Calculated properties

Crystal; Theory; Remark; Surface reaction energy ΔE, each adsorbate in its own cell [eV]
reaction CHCHCHCHCO* + O* → CCHCHCHCO* + OH* on the Rh(111) surface; RPBE//rev-vdW-DF2; not checked against measurements; 0.36